Computed values

Crystal	System	Functional	Remark	Cation interlayer distance d_1,2, counted from the positive polar face [Å]	Cation interlayer distance d_2,3, counted from the positive polar face [Å]	Cation interlayer distance d_3,4, counted from the positive polar face [Å]	Cation interlayer distance d_4,5, counted from the positive polar face [Å]	Cation interlayer distance d_5,6, counted from the positive polar face [Å]
wurtzite GaN (0001) slab model (space group P63mc, 6 cation layers, no substrate)	(2×2) cell, F⁻(ads) on the + face, H⁺(ads) on the − face, 2 of each per 35 Å²	r2SCAN+rVV10	not checked against measurements	2.585	2.581	2.579	2.578	2.581